Calculated properties

rutile (TiO2), +1% biaxial strain in the (001) plane / MACE-MPA-0 (machine-learned potential) (remark: without LO-TO splitting) / top zone-centre optical mode: 742 cm-1; vs measured: unstrained TiO2 (rutile, P42/mnm): highest zone-centre phonon 826 cm⁻¹ (Raman-active B2g mode)
AuK2F4 in C2/m / SevenNet-l3i5 (machine-learned potential) (remark: without LO-TO splitting) / top zone-centre optical mode: 417 cm-1
WC-type NbN in P-6m2 / SevenNet-0 (machine-learned potential) (remark: without LO-TO splitting) / top zone-centre optical mode: 576 cm-1
Nb3Ti3C4 in P-3m1 / MACE-MPA-0 (machine-learned potential) (remark: without LO-TO splitting) / top zone-centre optical mode: 631 cm-1
ZnGaInO4 in R3m, +2.4% biaxial strain in the (0001) plane / DFT (PBEsol) (remark: without LO-TO splitting) / top zone-centre optical mode: 624 cm-1
SnCdO2 in P4mm / r²SCAN+rVV10 (remark: without LO-TO splitting) / top zone-centre optical mode: 503 cm-1
Ge5C3 in P-43m / PET-OMat-S (machine-learned potential) (remark: without LO-TO splitting) / top zone-centre optical mode: 596 cm-1
SnSi2Ge3 in Imm2 / DFT (PBEsol) (remark: without LO-TO splitting) / top zone-centre optical mode: 397 cm-1